Calculated properties

HISS run on cadmium mercury zinc sulfide Cd₂HgZn₂S₅ (space group Cm), neutral Zn vacancy (V_Zn) (site 1 of 2), periodic cell with 30 atoms finished: calculated widest gap near the Fermi level = 1.952 eV, calculated gap between filled and empty levels = 0.000 eV, largest spin moment on one atom = 0.428 μB